First-principles data

| crystal | system | method | remark | result |
|---|---|---|---|---|
| Sm-type Li | single-crystalline, specularity parameter p = 0, average over crystal orientations | PBEsol + a Boltzmann size-effect model | - | thin-film resistivity at 295 K (5 nm thick) 19.3 μΩ cm; thin-film resistivity at 295 K (10 nm thick) 14.8 μΩ cm; thin-film resistivity at 295 K (20 nm thick) 12.3 μΩ cm; thin-film resistivity at 295 K (50 nm thick) 10.9 μΩ cm |
| an 8-layer stack of MoSe2 in AbA BcB CaC AbA BcB CaC AbA BcB stacking | sites lettered from the bottom, anions in capitals | optB86b-vdW | not checked against measurements | spacing between the facing atomic planes of layers 7 and 8 (from the bottom) 3.167 Å |